First-principles data

MgMnOTe (space group Pm); GGA-PBE; ρ: 5.397 g/cm^3; average nearest-neighbor distance ⟨d_NN⟩: 2.301 Å; a-axis length: 6.308 Å; unit-cell parameter b: 3.257 Å; c: 7.200 Å; cell angle beta (conventional cell): 112.0 deg
GaTaSe₄ (space group Cmmm); GGA-PBE; ρ: 6.355 g/cm^3; average nearest-neighbor distance ⟨d_NN⟩: 2.535 Å; a-axis length: 8.600 Å; unit-cell parameter b: 9.350 Å; c: 3.682 Å; average of the 6 shortest interatomic distances from the Ga site: 2.629 Å